DFT results

| Formula | Space group | Theory | Remark | Heat of formation [eV/atom] |
|---|---|---|---|---|
| InAg3Sb | Pmmn | TM | doubtful: it includes the strain energy of another functional's geometry | 0.02 |